an O vacancy with added N near the interface of amorphous SiO2 on amorphous InGaZnO4 (0.8 Å into the amorphous InGaZnO4 from interface 1) was studied in TASK (remark: one site in one model; a metastable level in HSE06; the glass itself may hold the carrier; the same calculation in HSE06 missed its lab check), where its thermodynamic transition level ε(+1/0) relative to the valence band maximum of amorphous InGaZnO4 equals 0.54 eV.
Within HSE06, substitutional N on an O site with added H near the amorphous Al2O3/amorphous InGaZnO4 interface (2.5 Å into the a-InGaZnO4 from interface 1) (remark: one site in one model; a metastable level; the passivant doesn't stay bonded at the defect; its depth differs with its charge; this method missed its lab check) is found to have a thermodynamic transition level ε(+3/+2) relative to the valence band maximum of amorphous InGaZnO4 of 1.52 eV.